Task: estimate the r²SCAN result for the MgPd8(301) surface in No. 139.
Answer: work function Φ 5.0 eV

Task: estimate the r²SCAN result for the (510) surface of Zr5O2 in C2/c.
Answer: work function Φ 3.7 eV

Task: estimate the r²SCAN+rVV10 result for the beta-Ti3Au(111) surface.
Answer: work function Φ 3.6 eV

Q: What does r²SCAN give for the NaGd2Te3(103) surface in No. 71?
A: The work function Φ is 3.2 eV.

Q: What does r²SCAN+rVV10 give for the La5IrIn2(201) surface in No. 55?
A: The work function Φ is 3.2 eV.

Task: estimate the r²SCAN result for the Ti3ZnO(130) surface in No. 63.
Answer: work function Φ 3.9 eV

Q: What does r²SCAN give for the TbAu2Si2(101) surface in No. 139?
A: The work function Φ is 3.4 eV.

Q: What does r²SCAN+rVV10 give for the (01-12) surface of Ac3SnSe2 in P-3m1?
A: The work function Φ is 2.9 eV.

Task: estimate the r²SCAN+rVV10 result for the La3SnTe2(131) surface in No. 15.
Answer: work function Φ 3.2 eV

Task: estimate the r²SCAN result for the SrCu3As2(20-1) surface in No. 12.
Answer: work function Φ 4.2 eV

Q: What does r²SCAN give for the A15 Nb3Bi(211) surface?
A: The work function Φ is 3.8 eV.

Q: What does r²SCAN give for the Ti4CN(103) surface in No. 74?
A: The work function Φ is 3.5 eV.